Simulation summary

## single Cu adatom at an Ta-substituted B-type step of Cu(111), with every second edge atom replaced by Ta
r2SCAN+rVV10 results
remark: the adatom is metastable, as it's lower once it enters or rearranges the surface; the added element's arrangement is assumed
energy change for attachment to the step from the lower terrace, relative to the terrace site: -0.935 eV

## isolated Rh adatom at the A step of stepped Ir(111) (square microfacet)
r2SCAN+rVV10 results
energy change for attachment to the step from the lower terrace, relative to the terrace site: -1.493 eV

## single Rh adatom at an Sb-substituted B-type step of Rh(111), with every second edge atom replaced by Sb
RPBE results
remark: the adatom is metastable, as it's lower once it enters or rearranges the surface; the added element's arrangement is assumed
energy change for attachment to the step from the lower terrace, relative to the terrace site: -0.662 eV

## single Al adatom at a close-packed step of Mo(110)
RPBE results
energy change for attachment to the step from the lower terrace, relative to the terrace site: -0.752 eV